Simulation summary

Q: What does r²SCAN+D3(BJ) give for trigonal Se?
A: The unit-cell parameter c is 5.021 Å, the ρ is 4.856 g/cm³, the mean nearest-neighbor separation is 2.383 Å, the shortest Se nearest-neighbour distance is 2.383 Å and the maximum first-shell bond length around selenium is 2.383 Å.
Measurements on it find a = 4.364, c = 4.959 Å (metallic, hexagonal A8, 298 K) and a density of 4.81 g/cm³ (hexagonal chains, 298 K).